Computed values

When Rh4GeSb3 (Pm) is calculated with a learned potential, harmonic, on a structure that the potential relaxed and DFT didn't, the lowest Γ-point optical phonon frequency from a machine-learned potential (negative if imaginary) is 83 1/cm, the ω_max(Γ) (MLIP, no LO-TO splitting) is 250 1/cm, the lowest cell-doubling zone-boundary phonon frequency (MLIP, imaginary modes shown as negative) is 60 1/cm, the wavenumber of the largest imaginary mode from a machine-learned force field (written as negative, 0 if absent) is 0 1/cm, the maximum phonon frequency (machine-learning potential) is 257 1/cm and the MLIP-predicted mean phonon wavenumber is 160 1/cm.